Gold substituting for platinum in Nb₂Mn₃Pt (#166) (1/4 substitution) was studied in r2SCAN+SOC (remark: doubtful: it includes the strain energy of another functional's geometry), where its substitution energy equals 1.38 eV.

Within HSE, Zr₂TiCo₂Si₃ (#36) is found to have a formation energy of -0.74 eV per atom.

Within r²SCAN, YLuZn2P2O2 (P2/m) is found to have a calculated band gap of 1.40 eV.

Within GAM, the (100) AgZnPS₄ surface (#82) (5.7 Å thick film) is found to have an ionization potential of 6.16 eV.

Within rVV10, CaPS₃ (#148) is found to have a bulk modulus of 27 GPa.

WMn₂Ga (#123) was studied in HSE (remark: doubtful: it includes the strain energy of another functional's geometry), where its formation energy equals 0.42 eV per atom.

Zr₅NbB₅ (#12) was studied in MACE-MPA-0 (machine-learned potential), where its volume equals 15.4 Å³ per atom.

Mg₂HgSe₃ (#9) was studied in HSE, where its mean electron effective mass equals 0.18 electron masses.

Within r²SCAN, SrAsP₂ (#8) is found to have a mean distance from P to its 2 nearest neighbours of 2.258 Å and a mean distance from As to its 2 nearest neighbours of 2.340 Å.

Within rVV10, a 2D sheet of Bi₂In₂Sb₂Te₉ (#12) (2-layer-thick film) is found to have a cleavage energy of 0.45 J/m².

Within HSE, a neutral nickel monovacancy in LiScNiSi (#216) (vs. pure elements, 32 atoms/cell) (remark: doubtful: it includes the strain energy of another functional's geometry) is found to have a formation energy of 2.14 eV.

Within GGA-PBEsol, MgYZn (P-62m) is found to have a density of states within about 0.4 eV of the Fermi level of 0.755 states/eV per atom.

Within r²SCAN, SnCd2HgS4 (I-4) (remark: doubtful: the cell and its end members may not have kept one structure) is found to have an energy of mixing from SnHg3S4 and SnCd3S4 in the I-42m structure of 2.140 meV/atom.

A neutral Te vacancy in NaAuPbTe2 (P-1) (30-atom cell) was studied in HSE03, where its calculated widest gap near the Fermi level equals 1.167 eV and its calculated gap between filled and empty levels equals 1.167 eV.

Within GGA-PBEsol, Cu substituting for Pd in PdFeTe2 (P-3m1) (1 in 9) (remark: doubtful) is found to have a substitution energy of 0.50 eV.

Within GGA-PBEsol, a neutral tin monovacancy in Y₃PtGa₃Sn₂ (#157) (vs. pure elements, 27 atoms/cell) is found to have a formation energy of 1.33 eV.

the (001) V₄Rh₄Co surface (#139) (3.6 Å thick film) was studied in r²SCAN, where its surface energy equals 2.69 J/m².

Sulfur substituting for nitrogen in CrWCN (#156) (1/9 substitution) was studied in GGA-PBEsol, where its substitution energy equals 1.82 eV.

Within GGA-PBEsol, a neutral sulfur monovacancy in Li₃TaSSe₃ (#160) (vs. pure elements, 32 atoms/cell) is found to have a formation energy of 4.08 eV.

The (110) surface of Ti2RuRh (Fm-3m) (10.8 Å film) was studied in HSE, where its work function equals 4.61 eV.

the (0001) hcp erbium surface (8.6 Å thick film) was studied in GGA-PBEsol, where its work function equals 3.11 eV. As measured, Er (A3 (hcp), P63/mmc) has a work function of 3.12 eV (thermionic).

Within HSE12, C15 TiCo2 (Fd-3m) is found to have a density of states within about 0.4 eV of the Fermi level of 0.786 states/eV per atom.

The (010) surface of Ga5P3Sb2 (Imm2) (10.1 Å film) was studied in HSE, where its calculated band gap equals 1.07 eV.

Within r²SCAN, P substituting for N (next to 1 C) in MnC4N6 (P42/mnm) (1 in 24) (remark: not the ground state) is found to have a net spin moment of the cell of 20 μB and a largest spin moment on one atom of 4.361 μB.

Ti₂NbCo₈Al (#69) was studied in GGA-PBEsol, where its calculated band gap equals 0.00 eV.

Within r²SCAN, the (001) surface of SrLaCo (Cmcm) (9.8 Å film) is found to have a work function of 2.19 eV.

the (111) Rh₃Ga surface (#221) (13.1 Å thick film) was studied in GGA-PBEsol, where its work function equals 5.04 eV.

Indium substituting for cobalt in Co-åkermanite (Ca₂CoSi₂O₇) (1/4 substitution) was studied in GGA-PBEsol, where its net spin moment of the cell equals 8.074 μB and its largest spin moment on one atom equals 2.356 μB.

Pb₃SSeTe (#12) was studied in r²SCAN, where its calculated band gap equals 0.66 eV.

stannite copper zinc germanium sulfide (#121) was studied in DFT-LDA, where its calculated widest gap near the Fermi level equals 0.333 eV and its calculated gap between filled and empty levels equals 0.333 eV. Experimentally, Cu2ZnGeS4 (I-42m) has a band gap of 2.25 eV (stannite, 300 K, direct).

CrB-type scandium monosilicide was studied in r2SCAN+SOC, where its density of states within about 0.4 eV of the Fermi level equals 0.486 states/eV per atom.

Within r²SCAN, W₂B (ditungsten boride) (#140) is found to have a density of states within about 0.2 eV of the Fermi level of 0.535 states/eV per atom.